{"formula": "TiFeRh4Zn2 intermetallic", "sg": "P4/mmm", "xc": "r2SCAN", "Im ε_inter at ħω = 3 eV": 25, "Im ε_inter at ħω = 5 eV": 7.6}